Calculated properties

## In2PBi [I-42d], (110) surface, 8.9 Å film
DFT-r2SCAN results
ionisation energy: 4.81 eV

## Ga$_{2}$TeS [C2/m, no. 12], ultrathin sheet, number of layers: 1
rVV10 results
electron affinity χ: 4.56 eV

## HfZrAg$_{2}$ [Cmm2, no. 35]
PET-OMat-S (machine-learned potential) results
elastic constant C$_{44}$: 72.73 GPa
Hill-averaged Poisson ratio: 0.304
longitudinal sound velocity v$_{l}$ (polycrystalline): 4.083 km/s
transverse acoustic velocity v$_{T}$ in polycrystalline form: 2.168 km/s
Debye temperature (elastic): 265.9 K

## Sc$_{2}$RuZn$_{4}$ [P4/nmm, no. 129], Ga-on-Zn substitution, 1 of 16 replaced
AM05 results
remark: doubtful: it includes the strain energy of another functional's geometry
substitutional energy: -0.43 eV

## KScTl$_{2}$I$_{6}$ [R3, no. 146], Te-on-I substitution (site 1 of 2), 1 of 18 replaced
WC results
net μ$_{spin}$ per cell: 1 μB
largest on-site spin moment: 0.525 μB

## TiNbSi$_{4}$(1 1 0) [F222, no. 22], 8.3 Å thick film
DFT-PBEsol results
work function Φ: 4.26 eV

## ZrNi5B2 [Immm], (100) surface, 6.7 Å film
DFT-r2SCAN results
mean nearest-neighbor separation: 2.060 Å
film thickness (nucleus to nucleus): 5.119 Å
closest atom–atom distance: 1.970 Å

## Sc$_{3}$HfZr$_{2}$Ir$_{6}$ [Cmmm, no. 65]
DFT-PBEsol results
average DOS within approximately ±0.4 eV of the Fermi level: 0.587 states/eV per atom
Hill shear modulus: 75.89 GPa
Young's modulus (Voigt–Reuss–Hill average): 200.8 GPa
max. Γ phonon freq. (computed cell): 292.2 1/cm
ScHfIr$_{2}$–ScZrIr$_{2}$ mixing energy (P4/mmm endmembers as reference): 1.337 meV/atom
Hill-averaged Poisson ratio: 0.323

## Ba$_{5}$Bi$_{2}$O$_{2}$(0 1 0) [C2/m, no. 12], 5.5 Å thick film
MACE-MPA-0+D3(BJ) (machine-learned potential) results
E$_{surf}$: 0.40 J/m^2

## NbCl$_{2}$I$_{2}$ [Immm, no. 71], neutral I antisite on the Cl site, supercell of 40 atoms
r2SCAN+D3(BJ) results
average nearest-neighbor outward relaxation at the defect site: 0.112 Å
maximum displacement of a host atom from its unrelaxed position: 0.114 Å

## ZrSnS4 [Cm], sheet, 1 layer
HSE06+D3 results
cleavage energy: 0.22 J/m^2

## Ni$_{2}$InSn$_{2}$(1 0 0) [Pmmn, no. 59], 6.6 Å thick film
r2SCAN+rVV10 results
average DOS within approximately ±0.2 eV of the Fermi level: 0.490 states/eV per atom